First-principles data

Compound, Symmetry, Case, Method, Result
LuAl, "Pbcm, #57", -, r2SCAN+rVV10, V_zz(Al) -1.69 10²¹ V/m²; Al quadrupolar asymmetry parameter η_Q 0.10; highest zero-field quadrupole transition frequency of aluminum-27 1.79 MHz; ²⁷Al quadrupolar coupling constant 5.99 MHz
NbAuAl, P63/mmc, -, r2SCAN+rVV10, V_zz(Al) 2.75 10²¹ V/m²; Al quadrupolar asymmetry parameter η_Q 0.00; highest zero-field quadrupole transition frequency of aluminum-27 2.93 MHz
LaAg2Al3, P6/mmm, element: Al, DFT-PBE, V_zz(Al) 0.66 10²¹ V/m²; Al quadrupolar asymmetry parameter η_Q 0.56; ²⁷Al quadrupolar coupling constant 2.34 MHz; highest zero-field quadrupole transition frequency of aluminum-27 0.66 MHz
MgCu2-type lanthanum dialuminide, -, element: Al, DFT-r2SCAN, V_zz(Al) 1.49 10²¹ V/m²; Al quadrupolar asymmetry parameter η_Q 0.00; ²⁷Al quadrupolar coupling constant 5.29 MHz; highest zero-field quadrupole transition frequency of aluminum-27 1.59 MHz
BaAlSi, P-6m2, -, r2SCAN+rVV10, V_zz(Al) 0.51 10²¹ V/m²; Al quadrupolar asymmetry parameter η_Q 0.00; highest zero-field quadrupole transition frequency of aluminum-27 0.54 MHz; ²⁷Al quadrupolar coupling constant 1.79 MHz